First-principles data

[r²SCAN with spin–orbit coupling] monoclinic Cu2GeS3 (space group Cc) (remark: The undoped crystal's own electrons and holes change the coefficient by 10 μV/K or more up to 10¹⁹ per cm³ at 600 K and up to 10¹⁹ at 900 K, and the second set's often at heavier doping and lower temperature too. Those values, of which some even have their sign reversed, hang on the gap, and on giving electrons and holes the same relaxation time. r2SCAN usually makes a gap too narrow. HSE06 gives these bands a gap of 1.20 eV): Seebeck coeff. (intrinsic, 3rd most conductive direction, 300 K) = -632 μV/K, Seebeck coeff. (intrinsic, 3rd most conductive direction, 600 K) = -261 μV/K, Seebeck coeff. (intrinsic, 3rd most conductive direction, 900 K) = -140 μV/K
[r²SCAN with spin–orbit coupling] AsSe2 (space group C2/m), holes (remark: The undoped crystal's own electrons and holes change the coefficient by 10 μV/K or more up to 10¹⁹ per cm³ at 900 K, and the second set's often at heavier doping and lower temperature too. Those values hang on the gap, and on giving electrons and holes the same relaxation time. r2SCAN usually makes a gap too narrow. HSE06 gives these bands a gap of 1.08 eV): Seebeck coefficient S at T = 600 K and doping concentration 1e+18 cm⁻³ = 660 μV/K, Seebeck coefficient S at T = 600 K and doping concentration 1e+19 cm⁻³ = 470 μV/K, Seebeck coefficient S at T = 600 K and doping concentration 1e+20 cm⁻³ = 275 μV/K, Seebeck coefficient S at T = 600 K and doping concentration 1e+21 cm⁻³ = 104 μV/K
[r²SCAN+rVV10] rhombohedral LaAg3Se3 (space group R-3): specific heat cv at 298 K = 0.243 kJ/(kg K)
[r²SCAN+U and HSE06] monoclinic NH4NiGa2(PO4)3·2H2O (space group C2/c) (remark: has imaginary modes): high-frequency dielectric constant ε∞ = 2.57, refractive index n = 1.60, birefringence = 0.034, normal-incidence reflectance below the band gap = 0.054, high-frequency polarizability α∞ = 23.4 Å³ per formula unit, maximum polar-mode LO frequency ωLO = 3590 cm-1
[DFT (r2SCAN)] Ti3ZnC (space group Pm-3m): superconducting Tc for a Coulomb pseudopotential of 0.10 = 0.18 K, superconducting Tc for a Coulomb pseudopotential of 0.16 = 0.00 K
[r²SCAN+U] trigonal ZnMn2O6 (space group P-31m) (remark: may be too low, without LO-TO splitting): frequency of the highest phonon mode = 657 cm-1
[r²SCAN+rVV10] tetragonal AgCuAl2Te4 (space group I-4), 600 K: lattice thermal conductivity κL = 1.7 W/mK, κ_lat without phonon-isotope scattering = 1.7 W/mK, κL at 100 nm grain size = 1.1 W/mK, phonon thermal diffusivity = 1.2 mm²/s, volumetric heat capacity at constant volume = 1.43 MJ/(m³ K), anharmonic phonon line width in % of frequency (heat-capacity-weighted average) = 4.7
[DFT (r2SCAN)] orthorhombic CaLaGaO4 (space group Pnma) (remark: without LO-TO splitting): highest optical phonon frequency at Γ = 666 cm-1